AsNiSc4 in I422, No. 97
functional: DFT-PBE
computed energy gap: 0.00 eV

BCs4I3Te2 in C2/m, No. 12
functional: DFT-r2SCAN
computed energy gap: 2.87 eV

P2Sr4Te in R-3m, No. 166
functional: DFT-HSE06
computed energy gap: 2.36 eV

Fr2PtTe2 in Immm, No. 71
functional: DFT-HSE06
computed energy gap: 1.60 eV

LiYBr2 in P63/mmc
functional: HSEsol
computed energy gap: 0.32 eV

YMoO4 in P-1
functional: r2SCANh
computed energy gap: 1.76 eV

GaHPbSr in P3m1, No. 156
functional: DFT-r2SCAN
computed energy gap: 0.00 eV

IrO4V in I4_1md, No. 109
functional: DFT-r2SCAN
computed energy gap: 0.13 eV